InGaZnO4 in the amorphous state, nearest metal to an H on metal at an O vacancy holding one H (charge -1; with two electrons trapped on metals) / LAK ΔSCF on r2SCAN geometries (remark: not checked against measurements; a learned potential made the glass; most sites may ionize in a larger cell; some sites aren't minima in HSE06; some sites include a lasting rearrangement of the glass; most sites are probably less stable than at charge +1) / 1σ width of the Ga 2p core-level shift (CLS) distribution for the 24 sites where that species is Ga 0.22 eV
amorphous InGaZnO_x (In/Ga/Zn molar ratio 3/2/1), metal with a share of the trapped electrons at interstitial H (charge -1; with two electrons trapped on metals) / HSE06 ΔSCF on r2SCAN geometries (remark: not checked against measurements; a learned potential made the glass; most sites may ionize in a larger cell; some sites aren't minima in HSE06; some sites include a lasting rearrangement of the glass; most sites are probably less stable than at charge +1) / 1σ width of the Ga 2p core-level shift (CLS) distribution for the 5 sites where that species is Ga 0.45 eV
amorphous InGaZnO_x (In/Ga/Zn molar ratio 1/1/2), metal atom (of those within 4 Å) whose 1s level changes most at an O vacancy (charge +2) / LAK ΔSCF on r2SCAN geometries (remark: not checked against measurements; a learned potential made the glass; some sites aren't minima in HSE06; most sites include a lasting rearrangement of the glass) / 1σ width of the Ga 2p core-level shift (CLS) distribution for the 6 sites where that species is Ga 0.27 eV
gallium zinc oxide (amorphous, 1 Ga per 5 Zn), nearest metal to an H on metal at an O vacancy holding one H (charge +1) / HSE06 ΔSCF on r2SCAN geometries (remark: not checked against measurements; a learned potential made the glass; some sites include a lasting rearrangement of the glass) / 1σ width of the Ga 2p core-level shift (CLS) distribution for the 10 sites where that species is Ga 0.34 eV / 1σ width of the Zn 2p core-level shift (CLS) distribution for the 12 sites where that species is Zn 0.28 eV
amorphous InGaZnO_x (In/Ga/Zn molar ratio 2/3/1), metal atom (of those within 4 Å) whose 1s level changes most at interstitial H (charge +1) / LAK ΔSCF on r2SCAN geometries (remark: not checked against measurements; a learned potential made the glass; some sites include a lasting rearrangement of the glass) / 1σ width of the Ga 2p core-level shift (CLS) distribution for the 20 sites where that species is Ga 0.24 eV
gallium zinc oxide (amorphous, 2 Ga per 1 Zn), metal with a share of the trapped electrons at an O vacancy holding one H (charge -1; with two electrons trapped on metals) / LAK ΔSCF on r2SCAN geometries (remark: not checked against measurements; a learned potential made the glass; some sites may ionize in a larger cell; some sites include a lasting rearrangement of the glass) / 1σ width of the Ga 2p core-level shift (CLS) distribution for the 40 sites where that species is Ga 0.25 eV / 1σ width of the Zn 2p core-level shift (CLS) distribution for the 11 sites where that species is Zn 0.34 eV
amorphous InGaZnO_x (In/Ga/Zn molar ratio 3/1/2), metal with a share of the trapped electrons at an O vacancy holding one H (charge -1; with two electrons trapped on metals) / r2SCAN ΔSCF (remark: not checked against measurements; a learned potential made the glass; most sites may ionize in a larger cell; some sites aren't minima in HSE06; most sites are probably less stable than at charge +1) / 1σ width of the Ga 2p core-level shift (CLS) distribution for the 6 sites where that species is Ga 0.17 eV
amorphous InGaZnO_x (In/Ga/Zn molar ratio 10/1/1), nearest metal to an H on metal at an O vacancy holding one H (charge +1) / r2SCAN ΔSCF (remark: not checked against measurements; a learned potential made the glass; some sites aren't minima in HSE06) / 1σ width of the Ga 2p core-level shift (CLS) distribution for the 6 sites where that species is Ga 0.28 eV